compound, system, functional, remark, result
"B-doped Ir(100) (one substitutional dopant, site 1.8 Å below the surface)", B moves off-site on relaxation, rev-vdW-DF2, "the real surface reconstructs, unlike this one", B z-coordinate relative to the top atoms of the clean slab (positive towards vacuum) 0.46 angstrom; off-centre displacement of the boron atom 2.29 angstrom; shortest B–Ir distance 2.04 angstrom; Bader charge on B 0.29 e; largest atomic displacement in the host lattice 0.07 angstrom
boron interstitial in the subsurface region of TaSi2(10-12) (Si-terminated), "B coverage of 1.0 atoms/nm², most favorable site 2.15 to 4.3 Å beneath the surface", rev-vdW-DF2, -, B z-coordinate relative to the top atoms of the clean slab (positive towards vacuum) -3.58 angstrom; shortest B–Si distance 2.00 angstrom; Bader charge on B -1.78 e
B in place of one Ru atom 2.3 Å below the Ru(10-11) surface, -, rev-vdW-DF2, a host atom moved far off its site, B z-coordinate relative to the top atoms of the clean slab (positive towards vacuum) -3.05 angstrom; off-centre displacement of the boron atom 0.78 angstrom; shortest B–Ru distance 2.06 angstrom; Bader charge on B 0.06 e; largest atomic displacement in the host lattice 1.31 angstrom
the transition state for diffusion of B into the Rh(111) surface, "1.8 B atoms/nm², between its most stable site on the surface and that up to 2.15 Å deep", rev-vdW-DF2, -, B z-coordinate relative to the top atoms of the clean slab (positive towards vacuum) 0.77 angstrom; shortest B–Rh distance 1.88 angstrom; Bader charge on B 0.61 e